Calculated properties

| formula | system | method | remark | result |
|---|---|---|---|---|
| Si-N bond breaking by HF(aq) in SiBN modeled as a Si(OH)3-NHBH2 cluster | 3 extra explicit H2O, [etchant] = 1 M, associative pathway | ωB97M-V/SMD//B3LYP-D4 | this method missed its lab check; ωB97M-V's Si-N barriers are far below those from measured etch rates | Gibbs energy barrier at 25 °C (largest rise from the reactants or any minimum reached first) 73.4 kJ/mol; log10 of the Eyring rate per bond in s⁻¹ (25 °C, 1 mol/L of etchant) -0.1; log10 of the second-order Eyring rate constant per bond in L mol⁻¹ s⁻¹ (25 °C, dilute limit) -0.1 |
| neutral Si–N hydrolysis of Si(OH)3-NH2 (Si3N4 cluster model) in water | associative mechanism, in pure water, 3 extra water molecules treated explicitly | r2SCAN-D4/SMD//B3LYP-D4 | this method missed its lab check; ωB97M-V's Si-N barriers are far below those from measured etch rates | Gibbs energy barrier at 25 °C (largest rise from the reactants or any minimum reached first) 35.9 kJ/mol; log10 of the Eyring rate per bond in s⁻¹ (25 °C, in pure water) 6.5 |
| the aqueous cleavage of the Si-H bond of Si(SiH3)3-H (a cluster model of silicon) by HF2⁻ with NH4⁺ | 3 further explicit waters, etchant at 1 mol/L, its parts already together, associative path | PBE0-D3(BJ)/SMD//B3LYP-D4 | this method missed its lab check | Gibbs energy barrier at 25 °C (largest rise from the reactants or any minimum reached first) 87.2 kJ/mol; log10 of the Eyring rate per bond in s⁻¹ (25 °C, 1 mol/L of preassociated etchant) -2.5 |
| aqueous GaF2(H2O)-OGa(OH)2(H2O) + HF2⁻ reaction (Ga–O cleavage, Ga2O3 cluster model) | microsolvated by 3 extra waters, 1 mol/L etchant, metal binds the entering ligand first | LC-ωPBE-D3(BJ)/SMD//B3LYP-D4 | this method missed its lab check; the metal has fewer neighbors than in many solids, so may react far more easily than its film; the metal may hold too few waters; ωB97M-V's barriers on metals are below measured ones; forms with a further bridge, which can be much lower, were left out | Gibbs energy barrier at 25 °C (largest rise from the reactants or any minimum reached first) 28.0 kJ/mol; log10 of the Eyring rate per bond in s⁻¹ (25 °C, 1 mol/L of etchant) 7.9 |
| aqueous cleavage of the Si-Si bond of SiH2(OH)-SiH2BH3⁻ (a cluster model of boron-doped silicon) by OH⁻ | 1 M etchant, 3 more waters treated explicitly, associative channel, distinct from the lowest-lying path found | LC-ωPBE-D3(BJ)/SMD//B3LYP-D4 | this method missed its lab check; continuum solvation is poor at so high a charge | Gibbs energy barrier at 25 °C (largest rise from the reactants or any minimum reached first) 112.0 kJ/mol |
| aqueous cleavage of the B-N bond of B(OH)2-NHB(NH2)2 (a cluster model of boron nitride) by HF with H3O⁺ | 1 M pre-complexed etchant, +3 explicit H2O, associative route, alternative to the lowest route found | r2SCAN-D4/SMD//B3LYP-D4 | this method missed its lab check | Gibbs energy barrier at 25 °C (largest rise from the reactants or any minimum reached first) 50.8 kJ/mol |
| oxidative attack of H2O2 on the Ge–Si bond of the Ge(GeH3)(SiH3)(OH)–SiH3 cluster model of SiGe in water | explicit solvation by 3 extra waters, 1 molar etchant, oxidation in more than one elementary step | ωB97M-V/SMD//B3LYP-D4 | this method missed its lab check; ωB97M-V's barriers for Ge and SiGe are far above those from measured etch rates | Gibbs energy barrier at 25 °C (largest rise from the reactants or any minimum reached first) 85.0 kJ/mol; log10 of the Eyring rate per bond in s⁻¹ (25 °C, 1 mol/L of etchant) -2.1; log10 of the second-order Eyring rate constant per bond in L mol⁻¹ s⁻¹ (25 °C, dilute limit) -2.1 |
| the aqueous cleavage of the Ga-N bond of [Ga(OH)3-NH2]⁻ (a cluster model of GaN in an alkali) by acid hydrolysis with H3O⁺ | 3 further explicit waters, etchant at 1 mol/L, hydrolysis | ωB97M-V/SMD//B3LYP-D4 | this method missed its lab check; the metal has fewer neighbors than in many solids, so may react far more easily than its film; the metal may hold too few waters; ωB97M-V's barriers on metals are below measured ones | Gibbs energy barrier at 25 °C (largest rise from the reactants or any minimum reached first) 38.9 kJ/mol; log10 of the Eyring rate per bond in s⁻¹ (25 °C, 1 mol/L of etchant) 6.0 |